Calculated properties

* Au1 Hf4 Ir1 (space group P4/mmm), uniaxial [001] strain of +3%, laterally clamped: PBEsol electronic density of states near the Fermi level (within about 0.2 eV) 0.534 states/eV per atom, energy relative to the unstrained structure 10.32 meV atom⁻¹, uniaxial stress (+ tensile, − compressive) 5.596 GPa
* Pd1 Sn1 (space group P63/mmc): HSE06 lowest zone-centre optic mode frequency (negative when imaginary) 106.1 cm⁻¹
* Tl2In2BrCl5 (space group P1): r2SCAN cell volume per atom 32.5 Å^3/atom
* La4Au3Zn (space group P4/mmm), at 8 GPa: HSE06 lowest zone-centre optic mode frequency (negative when imaginary) 39.17 cm⁻¹